Computed values

Ti4Ta2O13 (space group C2/m) by r2SCAN meta-GGA -> shear modulus 66 GPa, elastic modulus 178 GPa
BaCeO3 (space group Pnma) by r2SCAN meta-GGA -> self-trapping energy EST of a hole 0.04 eV, single-particle level of the hole polaron measured from the VBM 0.59 eV
Ca6MgCu5PbP5 (space group Amm2), no spin by r2SCANh -> atomic volume 20.0 Å³ per atom
Lu6Hf3N10 (space group C2/m) by r2SCAN meta-GGA -> E_compound − E_competing phases 15 meV/atom
Li2Ca2MgSn2Te6 (space group R3m) by DD-RSH-CAM with spin-orbit coupling -> calculated lowest direct band-to-band transition energy minus band gap in DD-RSH-CAM 0.00 eV
bismuth(III) oxide (Bi2O3) (space group Fd-3m) by a fit to the RPA's screening (on r2SCAN's bands) -> reciprocal screening length 1.27 Å⁻¹
columbite-type nickel niobate, point defect v_O^{×} by r2SCAN meta-GGA -> ΔM_tot per vacancy -2 Bohr magnetons
Tl5Nb3Se6 (space group P31m) by r2SCAN+rVV10 -> total magnetic moment per atom 0.00 μB per atom
Ag16Cd7PdSi8Se24S8 (space group Cm) by r2SCANh -> calculated VBM–CBM gap 0.63 eV
Na3TlLa4Se8 (space group R-3m) by r2SCAN+rVV10 -> compression modulus 38 GPa
HfZr4N6 (space group Cmcm), (025) slab by r2SCAN meta-GGA -> E_surf 1.79 J m-2
barium monoxide (BaO) (space group P4/nmm) by r2SCAN+rVV10 -> ρ_calc 6.44 g/cm³, E_compound − E_competing phases 100 meV/atom, E_coh 5.27 eV atom⁻¹; vs experiment: BaO (Fm-3m): density = 5.992 g/cm³, cohesive energy = 5.1 eV per atom (six-coordinate structure)